Calculated properties

1. monoclinic ordered Si0.5Ge0.5 (Pm): PBEsol shortest distance from Si to another atom 2.355 Å